Simulation summary

We ran PBEsol on the neutral Au vacancy (Vac_Au) (next to 8 Au and 4 V) in VAu6Ag in P4/mmm, no. 123 (32-site supercell, all Δμ = 0 relative to the elemental phases) and found that its defect formation energy is 1.11 eV. When the neutral In vacancy (VIn) (site 2 of 3) in ordered In0.875Al0.125P in Fmm2, no. 42 (32-site supercell, all Δμ = 0 relative to the elemental phases) is calculated with r2SCAN+D4 (remark: doubtful), the defect formation energy is 4.84 eV. We ran LDA on the neutral Al vacancy (VAl) in TlAlF4 in C2/c, no. 15 (24-site supercell, all Δμ = 0 relative to the elemental phases) (remark: doubtful: it includes the strain energy of another functional's geometry) and found that its defect formation energy is 12.15 eV. When a neutral Zn-on-In antisite defect (ZnIn) in Ti4ZnInN2 in P-6m2, no. 187 (32-site supercell, all Δμ = 0 relative to the elemental phases) is calculated with PET-OMat-S (machine-learned potential), the defect formation energy is 0.04 eV. When the neutral S vacancy (VS) (site 2 of 3) in Sn3PtS7Te in R3m, no. 160 (24-site supercell, all Δμ = 0 relative to the elemental phases) is calculated with PET-OMAD-S (machine-learned potential), the defect formation energy is 1.41 eV. When the neutral Te vacancy (VTe) (site 1 of 3) in Hf2TaSe3Te3 in P3m1, no. 156 (36-site supercell, all Δμ = 0 relative to the elemental phases) is calculated with LDA (remark: doubtful: it includes the strain energy of another functional's geometry), the defect formation energy is 3.17 eV. When a neutral Pt-on-Ni antisite defect (PtNi) (site 1 of 3) in FePt2Ni5 in Cmmm, no. 65 (32-site supercell, all Δμ = 0 relative to the elemental phases) is calculated with PBEsol, the defect formation energy is 0.04 eV. When the neutral O vacancy (VO) (site 1 of 9) in Al2O3 in Pm, no. 6 (30-atom cell, Al-rich growth conditions) is calculated with PBEsol, the defect formation energy is 1.40 eV. When a neutral Cd vacancy (site 1 of 4) in Mg2Cd4Se3Te3 in Cm (36-atom cell, from the pure elements) is calculated with HSE06 (remark: doubtful: it includes the strain energy of another functional's geometry), the defect formation energy is 3.93 eV. We ran r2SCAN+D3(BJ)+SOC on the neutral C vacancy (VC) (site 2 of 2) in Hf6C3N2O in P-1, no. 2 (36-site supercell, all Δμ = 0 relative to the elemental phases) (remark: doubtful: it includes the strain energy of another functional's geometry) and found that its defect formation energy is 2.98 eV. We ran r2SCAN+SOC on the neutral Cd vacancy (VCd) in Pb2CdSnTe4 in P4mm, no. 99 (32-site supercell, all Δμ = 0 relative to the elemental phases) (remark: doubtful: it includes the strain energy of another functional's geometry) and found that its defect formation energy is 1.24 eV. We ran PBEsol on a neutral P-on-Al antisite defect (PAl) (site 2 of 2) in ordered Ga0.75Al0.25P0.625Sb0.375 in R3m, no. 160 (48-site supercell, all Δμ = 0 relative to the elemental phases) and found that its defect formation energy is 1.62 eV.